DFT results

According to LAK on r²SCAN geometries, a Ga atom (bonded to 5 O; 3.56 Å from the defect) at an O vacancy (charge +2; the missing O was bonded to 3 Ga; nearest metals Ga at 1.6 Å, Ga at 2.4 Å, Ga at 3.1 Å, In at 3.3 Å and Ga at 3.6 Å) in non-crystalline In-Ga oxide of metal composition In:Ga = 1:5 (remark: such values missed their lab check; a learned potential made the glass; includes a lasting rearrangement of the glass) has a ⁷¹Ga quadrupole coupling C_Q (eQV_zz/h) of -13.3 MHz.
At the r2SCAN level, a Ga atom (bonded to 4 O; 3.03 Å from the defect) at an O vacancy (charge 0; the missing O was bonded to 2 In and 1 Zn; nearest metals Zn at 1.3 Å, In at 2.1 Å, In at 2.2 Å, Ga at 2.9 Å and Ga at 3.0 Å) in amorphous 2:1:3 indium-gallium-zinc oxide (remark: such values missed their lab check; a learned potential made the glass; the sign means little, as η is near 1) shows a ⁷¹Ga quadrupole coupling C_Q (eQV_zz/h) of 9.7 MHz and a ηQ of 0.92.
At the HSE06 on r²SCAN geometries level, a Ga atom (bonded to 4 O; 3.90 Å from the defect) at interstitial H (charge -1; as a hydroxyl; nearest metals Ga at 2.5 Å, Ga at 2.6 Å, In at 2.8 Å, Ga at 2.8 Å and Ga at 3.6 Å) in amorphous 1:4:1 indium-gallium-zinc oxide (remark: such values missed their lab check; a learned potential made the glass; metals trap two of the electrons, and in HSE06 such forms are almost never as stable as charge +1) shows a ⁷¹Ga quadrupole coupling C_Q (eQV_zz/h) of 20.8 MHz.
At the r2SCAN level, a Ga atom (bonded to 4 O; 3.20 Å from the defect) at interstitial H (charge -1; as a hydroxyl; nearest metals Zn at 2.4 Å, Ga at 2.5 Å, Ga at 2.6 Å, Zn at 2.7 Å and Ga at 3.0 Å) in non-crystalline Ga-Zn oxide of metal composition Ga:Zn = 1:1 (remark: such values missed their lab check; a learned potential made the glass; metals trap two of the electrons; includes a lasting rearrangement of the glass; the sign means little, as η is near 1) shows a ⁷¹Ga quadrupole coupling C_Q (eQV_zz/h) of -25.7 MHz and a ηQ of 0.99.